First-principles data

Compound  Symmetry  Functional  Highest polar longitudinal frequency [cm-1]
Na2TiGeO5  P4/nmm  r2SCAN  927
Dy2(SO3)2(SO4)·2H2O  C2/c, no. 15  r2SCAN  3671
Sr2Ag2SeSF2  P4mm  r2SCAN  372
CuNd2RbS4  Cmcm, no. 63  r2SCAN  327
CaSi2O5  P-1, no. 2  r2SCAN  1085
BaSrPdO3  Imm2  r2SCAN  645
ZnCoF6  R-3  r2SCAN+U and HSE06  702
W3Ba2O10  C2/m, no. 12  r2SCAN+U and HSE06  900